DFT results

1. Ba₄Ru₄As₃PF₄ (I4mm): GGA-PBEsol energy of mixing from BaRuPF and BaRuAsF in the P4/nmm structure -1.369 meV/atom